Simulation summary

formula & system & method & remark & ΔBE(Zn 2p3/2) vs. the substrate peak [eV] \\
\hline
hydroxylated (0001) slab of wurtzite ZnO (bridging OH: 5.6 nm⁻²) & surface Zn atom (bonded to 4 O; 1.3 Å below the adsorbate-free surface's top heavy atom) beside intact adsorbed SiMe3(NMe2), coverage 0.92 per nm² & PBEsol ΔSCF on r2SCAN+rVV10 geometries & its lab check passed, but had no case like this; the slab has an unscreened polarization field; the slab's own field lowers the top's lines by roughly 0.2 eV against the substrate's; a bond of the surface opens & 0.21 \\